First-principles data

r2SCAN with spin-orbit coupling gives ScHf$_{3}$Si$_{4}$ [Pm, #6] a r2SCAN mean spin splitting at E$_{F}$ of 45 meV.
AMSET without the carriers' screening of phonons (r2SCAN's bands fitted to HSE06's, with spin-orbit coupling) predicts that ordered ZnTe$_{0.5}$S$_{0.5}$ [Cm, #8] has a relative contribution of polar optical phonons to electron scattering in the pure crystal at 600 K of 96 %, a thermoelectric power factor (PF) anisotropy ratio, best/worst axis, with electron doping optimised for the best axis (AMSET, T = 600 K) of 1.0, a (S²σ)_max along the best-performing axis (n-type, T = 600 K, AMSET) of 4.7 μW/(cm K²), an AMSET n-type conductivity at 600 K for n = 10¹⁹ cm⁻³ of 143 S/cm and an AMSET-calculated mobility at 600 K for an electron concentration of 10¹⁹ cm⁻³ of 89 cm2/V·s.